Task: estimate the LDA result for In3Al2GaSb6 (P31m) (+0.75% biaxial strain in the (0001) plane).
Answer: cell volume per atom 31.2 Å3/atom

Q: What does HSE06 give for KLaHf2O6 (C2/m)?
A: The theoretical band-gap energy is 5.20 eV.

Q: What does LDA give for MgGa2O4 (R3m) (remark: doubtful: it includes the strain energy of another functional's geometry)?
A: The ΔH_f is -2.45 eV/atom.

Task: estimate the r²SCAN result for Ba2SrInO (P4/mmm) (remark: doubtful: two programs disagree under PBEsol).
Answer: cell length a 5.572 Å

Q: What does HSE06 give for LaHS2 (P2_1/m) (-1% uniaxial strain along [100])?
A: The theoretical band-gap energy is 3.40 eV.

Q: What does r²SCAN give for Ni2AuIn (P4/mmm)?
A: The ΔH_f is -0.09 eV/atom.

Q: What does SevenNet-l3i5 (machine-learned potential) give for Cs4MoWO4S4 (C2)?
A: The cell volume per atom is 32.6 Å3/atom.

Q: What does r²SCAN give for Si2Ge3C (Imm2) (at 20 GPa) (remark: without LO-TO splitting)?
A: The highest-frequency Γ mode without LO–TO splitting is 759 cm^-1.

Q: What does PBEsol give for SrPdRuGe2 (I-4m2)?
A: The min. optical phonon freq. at Γ (imag. as negative) is 122.7 cm^-1, the phonon-limited in-plane resistivity ρ_ab at 300 K is 21.37 μΩ-cm, the phonon-limited resistivity along the c axis at 300 K is 12.83 μΩ-cm, the λ_e-ph is 0.219 and the electronic mean free path ℓ at 300 K is 11.88 nm.

Task: estimate the PBEsol result for CsCa2InCl6 (R3) (remark: without LO-TO splitting).
Answer: highest-frequency Γ mode without LO–TO splitting 260 cm^-1

Task: estimate the PBEsol result for Li2AgAuZrS4 (I222).
Answer: min. optical phonon freq. at Γ (imag. as negative) 24.11 cm^-1, average electronic part of the relative permittivity 5.987 and direction-averaged n(0) 2.447

Q: What does SCAN+rVV10 give for Mo2N (R-3m) (at 8 GPa)?
A: The density of states within about 0.2 eV of the Fermi energy is 0.526 states/eV per atom and the Fermi velocity averaged over the Fermi surface is 4.206 10⁵ m/s.

Task: estimate the GW (G0W0@HSE06) result for CuAgCdGeS2Te2 (C2) (on the lattice of CuAgCdSiS2Te2).
Answer: theoretical minimum direct band gap 0.855 eV

Task: estimate the PBEsol result for MgZn (Cmmm).
Answer: density of states within about 0.4 eV of the Fermi energy 0.312 states/eV per atom, Drude plasma energy ħω_p averaged over directions 7.991 eV and ρ_0λ averaged over transport directions 8.973 10⁻¹⁶ Ω m²

Q: What does PBEsol+DMFT give for orthorhombic SrCuO2 (+2.4% shear strain between [010] and [001])?
A: The maximum dynamically screened moment of a d shell in the paramagnetic state is 0.794 μB and the max. d-shell μ_inst is 0.922 μB.

Task: estimate the MS-B86bl result for MoAu2Ag (P4/mmm).
Answer: density of states within about 0.2 eV of the Fermi energy 0.612 states/eV per atom and Fermi velocity averaged over the Fermi surface 4.871 10⁵ m/s

Task: estimate the HSE06 result for MoRu3Ge2 (P4/mmm).
Answer: min. optical phonon freq. at Γ (imag. as negative) 93.71 cm^-1

Q: What does optB86b-vdW give for Mg3Rh3Ge (R-3m)?
A: The cell volume per atom is 16.1 Å3/atom.

Task: estimate the PBEsol result for Ca3PbF8 (Pm-3m).
Answer: refractive index difference n_e − n_o 0.000

Q: What does PET-MAD-S 1.6 (machine-learned potential) give for Ag2CdSnS4 (I-42m)?
A: The ΔH_f is -0.47 eV/atom.
Experiment gives Ag2CdSnS4 (phase not stated) a formation enthalpy of -383.3 kJ/mol, or -0.4966 eV/atom (298 K).

Task: estimate the v2-sregTM result for Ta4Nb3 (P6/mmm).
Answer: density of states within about 0.4 eV of the Fermi energy 0.970 states/eV per atom

Q: What does PBEsol give for AgGa3 (P4/mmm)?
A: The density of states within about 0.2 eV of the Fermi energy is 0.334 states/eV per atom, the Voigt–Reuss–Hill shear modulus is 11.38 GPa, the VRH Young's modulus is 32.42 GPa, the elastic tensor component C11 is 92.97 GPa, the elastic tensor component C12 is 61.44 GPa and the elastic tensor component C13 is 57.59 GPa.

Task: estimate the PET-OMat-S (machine-learned potential) result for BaCaAg2Bi2 (C2/m).
Answer: cell volume per atom 30.5 Å3/atom

Q: What does PBEsol give for CrTiCoSi (F-43m) (on the lattice of CrMnCoSi)?
A: The theoretical band-gap energy is 0.00 eV.

Q: What does HSE06 give for In2BP3 (I-4m2) (-1.2% biaxial strain in the (001) plane)?
A: The theoretical band-gap energy is 0.92 eV.

Q: What does SCAN give for BaZnInSn (R3m) (remark: doubtful: it includes the strain energy of another functional's geometry)?
A: The ΔH_f is -0.41 eV/atom.

Q: What does RPA@r2SCAN give for Pd2Ga3 (P-3m1)?
A: The ΔH_f is -0.57 eV/atom.

Task: estimate the r²SCAN result for GaAlB2N4 (R3m) (+1% biaxial strain in the (0001) plane).
Answer: E(ε) − E(0) 2.691 meV/atom and direction-averaged in-plane stress σ_ip (positive for tension) 5.533 GPa

Q: What does WC give for HfNiBi (F-43m) (-3% biaxial strain in the (110) plane)?
A: The density of states within about 0.2 eV of the Fermi energy is 0.569 states/eV per atom and the Fermi velocity averaged over the Fermi surface is 4.776 10⁵ m/s.

Task: estimate the HSE06 result for Cd5SSeTe3 (R3m) (+0.8% uniaxial strain along [0001]).
Answer: cell volume per atom 32.1 Å3/atom

Task: estimate the PET-OMAD-S+D3(BJ) (machine-learned potential) result for SnInPSe (P3m1).
Answer: cell volume per atom 25.3 Å3/atom

Q: What does r2SCAN+rVV10 give for Co3Ag2Ni3 (P3m1)?
A: The ΔH_f is 0.18 eV/atom.